We ran PBEsol on the trigonal Ni2AuCuSn4(10-10) surface [P-3m1, trigonal] (10.5 Å thick film) and found that its density of states within about 0.2 eV of the Fermi level is 0.549 states/eV per atom.
We ran HSE06 on the Pb_Al defect (next to 6 Al and 6 Nb) in tetragonal Nb3Al5 [P4/mmm, tetragonal] (substitution level 1/20) and found that its substitution energy is 2.2 eV.
We ran r2SCAN on the Sn_In defect in tetragonal ordered In0.5Al0.5Bi [I-42d, tetragonal] (substitution level 1/8) and found that its calculated gap between filled and empty levels is 0.000 eV.
We ran LDA on tetragonal VNbO4 [I-4m2, tetragonal] and found that its density of states within about 0.4 eV of the Fermi level is 0.538 states/eV per atom, its spin polarisation near the Fermi level is 88.15 % and its largest spin moment on one atom is 1.651 μB.
When a neutral H interstitial in TaMoRh3Co3 [P-6m2] (24-atom cell) is calculated with PBEsol+DMFT, the largest lasting moment of a d shell in the paramagnet is 0.343 μB and the largest instantaneous moment of a d shell is 1.786 μB.
We ran r2SCAN on the orthorhombic Co2Cu5(1 0 0) surface [Immm, orthorhombic] (4.9 Å thick film) and found that its net moment is 0.6 μB per atom.
When the N_B defect in hexagonal GdRu3B2 [P6/mmm, hexagonal] (substitution level 1/12) is calculated with PBEsol, the lattice constant a is 5.475 Å, the lattice constant c is 2.972 Å, the mean distance from the doped site to its 6 nearest neighbours is 2.105 Å and the change in volume per atom is -0.387 %.
We ran r2SCAN on the orthorhombic VCoSi(0 0 1) surface [Pnma, orthorhombic] (13.5 Å thick film) and found that its mean distance to the nearest neighbour is 2.314 Å, its distance between the film's outermost nuclei is 12.10 Å and its shortest distance between two atoms is 2.220 Å.
When a (110)-oriented film of YAuAgIn (about 10 Å thick, with copper in place of the outermost silver) is calculated with HSE06, the work function is 3.7 eV.
We ran SCAN+rVV10 on a neutral Cd-on-Te antisite (site 1 of 6) in Cd3Hg2ZnTe6 [Pm] (24-atom cell) and found that its calculated widest gap near the Fermi level is 0.277 eV and its calculated gap between filled and empty levels is 0.277 eV.
When MnFeAu4Pd3 [Cm] is calculated with r²SCAN+rVV10, the net moment is 0.9 μB per atom.
When a free-standing 2D crystal of monoclinic Ga4TeSeS2 [Pm, monoclinic] (N = 2 layers) is calculated with HISS (remark: doubtful), the ionization potential is 5.8 eV.
When the tetragonal ScHfZn2(1 1 0) surface [P4/mmm, tetragonal] (6.9 Å thick film) is calculated with HSE06, the work function is 4.0 eV.
When the C_Se defect (site 2 of 3) in enargite-type Cu3PSe4 (substitution level 1/16) is calculated with PBEsol, the substitution energy is 2.4 eV.
When a neutral Pb vacancy (next to 7 F) in Pb7F12Cl2 [P-6] (42-atom cell, from the pure elements) is calculated with HSE06 (remark: doubtful: two programs disagree under PBEsol), the defect formation energy is 5.5 eV.
We ran r2SCAN on Pt substituting for Ag in Pd5Au4Ag2 [P-1] (1 in 6) and found that its substitution energy is 0.4 eV.
When rhombohedral GeSbSe3 [R-3, rhombohedral] is calculated with rev-vdW-DF2, the bulk modulus is 29 GPa.
We ran PBEsol on Fe4CoPd2Ni [P4mm] and found that its lattice constant a is 2.639 Å, its lattice constant c is 13.85 Å, its density is 9.534 g/cm³, its mean distance to the nearest neighbour is 2.515 Å and its shortest distance between two atoms is 2.400 Å.
When the Bi_In⁰ defect in rhombohedral In2BiTe [R-3m, rhombohedral] (supercell size: 28 atoms, reference: pure elements) is calculated with PET-OMAD-S (machine-learned potential), the defect formation energy is 0.0 eV.
When Zn substituting for Co in AuCoO2 [P63/mmc] (1 in 8) is calculated with vdW-DF-cx (remark: doubtful: the moment doesn't fit the electron count, so bands are partly filled on this k-mesh), the net spin moment of the cell is 0.701 μB and the largest spin moment on one atom is 0.078 μB.
We ran PET-OMat-S (machine-learned potential) on the (010) surface of RuSb [Pnma] (9.5 Å film) and found that its surface energy is 1.4 J/m².
When the (11-20) surface of Y2CN2O2 [P-3m1] (9.2 Å film) is calculated with HSE06, the calculated band gap is 4.0 eV.
When a neutral vanadium antisite on the In site (site 2 of 2) in rhombohedral VIn2AlO6 [R3, rhombohedral] (40-site supercell) is calculated with PBEsol+U, the net spin moment of the cell is 10 μB and the largest spin moment on one atom is 1.893 μB.
We ran PET-OMAD-S+D3(BJ) (machine-learned potential) on monoclinic HfSn2PtSe8 [Cm, monoclinic] and found that its shear modulus (Hill average) is 21.86 GPa, its Young's modulus (Hill average) is 56.28 GPa and its Poisson's ratio (Hill average) is 0.287.